| compound | case | functional | remark | Em for migration 10 Å away from the lowest-energy site [eV] |
|---|---|---|---|---|
| an extra Co atom in amorphous MgSiO3 | charge 0, mean over cells | DFT (r2SCAN) | not checked against measurements; a learned potential made the glass | 1.43 |
| an extra Ca atom in amorphous HfO2 | charge +2, mean over cells | DD-PBE0 on r2SCAN geometries | not checked against measurements; a learned potential made the glass; a lower path may be missing | 4.01 |